Calculated properties

With r²SCAN+rVV10, we obtain for Co3RhTe8 (C2/m) a formation energy of -0.23 eV atom⁻¹.
With DFT-r2SCAN, we obtain for Mg3Pt2Sn2 (P63/mmc) a mean atoms-in-molecules (AIM) charge on Mg of 1.54 e, a mean atoms-in-molecules (AIM) charge on Pt of -2.59 e and a mean atoms-in-molecules (AIM) charge on Sn of 0.28 e.
Calculations on monoclinic Tl2SiSe2S (C2/m) with r²SCAN+rVV10 shifted to the HSE06 gap yield a n_b(589 nm) of 2.96, a RI at 589 nm (vibration direction 15° from a) of 3.06 and a refractive index n for 589 nm light polarised at 48° to the c axis of 3.28.
With r²SCAN+rVV10, we obtain for tetragonal ordered Mg0.4Cd0.6Se (I-4m2) an electric field gradient (EFG) V_zz at magnesium nuclei of 0.27 ×10²¹ V/m², a Mg quadrupolar asymmetry parameter η_Q of 0.01, a magnitude of C_Q(Mg) of 1.31 MHz and a highest Mg NQR frequency of 0.393 MHz.
Calculations on monoclinic ReCsO2Cl4 (P2_1/c) with DFT-r2SCAN yield a formation energy of -1.46 eV atom⁻¹.
With r²SCAN+rVV10, we obtain for trigonal CuAs2Se (P3m1) a real permittivity ε′ at 633 nm of 6.7 and an imaginary permittivity ε″ at 633 nm of 11.
With DFT-r2SCAN, we obtain for hexagonal AlCuY (P-62m) a 4d orbital population per Y atom (occupied states) of 2.2, an occupied Y 4d band center relative to the Fermi level of -2.10 eV, a 3d orbital population per Cu atom (occupied states) of 9.7, an occupied Cu 3d band center relative to the Fermi level of -3.45 eV, a 3p orbital population per Al atom (occupied states) of 2.5 and an occupied Al 3p band center relative to the Fermi level of -2.51 eV.
Calculations on rhombohedral Nb6UBr18 (R-3) with r²SCAN+U yield an average QTAIM atomic volume of U of 20.5 Å³, an average QTAIM atomic volume of Nb of 14.8 Å³ and an average QTAIM atomic volume of Br of 34.3 Å³.